Calculated properties

formula; symmetry; theory; energy of formation [eV per atom]
MnTeS; No. 166; r2SCAN+rVV10; -0.57